DFT results

Calculations on a neutral Sc-on-Hf antisite defect (site 2 of 3) in Hf5ScN6 (No. 12) (supercell of 36 atoms) with r2SCAN+SOC yield an electronic density of states near the Fermi level (within about 0.4 eV) of 0.276 states/eV per atom.

Calculations on a neutral Cs monovacancy (10-fold site) in ordered Cs2S0.5Se0.5 (No. 166) (supercell of 24 atoms) with DFT-PBEsol yield a theoretical widest gap in the density of states around EF of 2.011 eV and a theoretical E_LUMO − E_HOMO of 0.000 eV.

Calculations on a Bi-for-Sc substitution in Zr2HfScN (No. 10) (1 in every 6 substituted) with DFT-PBEsol yield an electronic density of states near the Fermi level (within about 0.4 eV) of 0.888 states/eV per atom.

With DFT-PBEsol, we obtain for a Mn-for-Fe substitution (site 2 of 5) in NiCo2Fe5 (No. 160) (1 in every 20 substituted) an energy of substitution of 0.30 eV.

Calculations on a Pt4Rh4Mo(1 0 0) slab (No. 139) (t_film = 8.2 Å) with SOGGA yield an electronic density of states near the Fermi level (within about 0.2 eV) of 1.597 states/eV per atom.

Calculations on a neutral Sb monovacancy (site 1 of 3) in Pd3CaSr2Sb4 (No. 115) (30-atom cell, chemical potentials of the pure elements) with DFT (LDA) (remark: doubtful: it includes the strain energy of another functional's geometry) yield a formation energy E_f of 1.68 eV.

Calculations on a neutral Hf monovacancy (site 2 of 2) in ordered Hf0.75Zr0.25O2 (No. 12) (supercell of 36 atoms) with DFT-PBEsol yield a net spin magnetization integrated over the cell of 3.913 μ_B and a highest spin magnetic moment among all atomic sites of 0.469 μ_B.

With r2SCAN+D3(BJ)-ATM, we obtain for a neutral C monovacancy in Si11C (No. 115) (supercell of 48 atoms) an electronic density of states near the Fermi level (within about 0.4 eV) of 0.069 states/eV per atom.

Calculations on a Pb-for-Pt substitution in Cr3Si-type PtV3 (1 in every 8 substituted) with rev-vdW-DF2 (remark: doubtful: it includes the strain energy of another functional's geometry) yield an energy of substitution of 3.33 eV.

With DFT-HSE06, we obtain for Zr substituting for W in TaW2Mo5 (I4/mmm) (1 in 8) an electronic density of states near the Fermi level (within about 0.4 eV) of 0.385 states/eV per atom.

Calculations on PbSrSSe (No. 160) with DFT-r2SCAN yield an average volume per atom of 28.8 Å³ per atom.

Calculations on a neutral Se interstitial in 2H-VSe2 (P63/mmc) (24-atom cell, V-rich) with rVV10 yield a formation energy E_f of 3.37 eV.

With mBJ, we obtain for a Bi-for-Zn substitution in AlGaZnS4 (No. 82) (1 in every 5 substituted) a net spin magnetization integrated over the cell of 1 μ_B and a highest spin magnetic moment among all atomic sites of 0.480 μ_B.

With MS-B86bl, we obtain for the (100) surface of CaPt2Ga2 (I4/mmm) (6.1 Å film) (remark: doubtful) an electronic density of states near the Fermi level (within about 0.2 eV) of 0.359 states/eV per atom.

With DFT (LDA), we obtain for a 2D sheet of ordered WS1.5Te0.5 (No. 12) (2-layer) a theoretical energy gap of 0.87 eV.

Calculations on a neutral Gd monovacancy in orthorhombic InGdO3 (supercell of 40 atoms) with TASK yield a net spin magnetization integrated over the cell of 52 μ_B and a highest spin magnetic moment among all atomic sites of 6.752 μ_B.

With DFT-HSE06, we obtain for an ordered Ba0.5Sr0.5Te(11-20) slab (No. 160) (t_film = 7.0 Å) an IP of 4.46 eV.

With DFT-r2SCAN, we obtain for a BiPtS(0 0 1) slab (No. 198) (t_film = 6.3 Å) a surface energy of 0.46 J/m2.

With DFT-HSE06, we obtain for Pt3Ni3CoFe (No. 12) an aggregate compressional wave velocity VP of 4.433 km s⁻¹, a polycrystalline shear wave velocity of 2.158 km s⁻¹ and a Debye temperature ΘD from the average sound velocity of 303.8 K.

With DFT (LDA), we obtain for LaGe (No. 11) an electronic density of states near the Fermi level (within about 0.4 eV) of 0.824 states/eV per atom.

With GFN1-xTB (tight binding), we obtain for Pb5STe2Se2 (No. 44) a maximum zone-centre vibrational frequency of the computational cell of 260.3 1/cm.

Calculations on a (001) surface slab of SnRuLa (film thickness ~10 Å, plane indexed on the ordered lattice, Lu replacing the outermost La atoms) with DFT-HSE06 yield a theoretical energy gap of 0.00 eV.

Calculations on a neutral N vacancy (next to 1 Al and 3 Ga) in GaAl2N2P (P3m1) (24-atom cell, from the pure elements) with DFT-HSE06 (remark: doubtful: it includes the strain energy of another functional's geometry) yield a formation energy E_f of 3.16 eV.

Calculations on a neutral N monovacancy (site 2 of 4) in Zr8CN7 (No. 123) (supercell of 32 atoms) with DFT-HSE06 yield an electronic density of states near the Fermi level (within about 0.4 eV) of 0.286 states/eV per atom.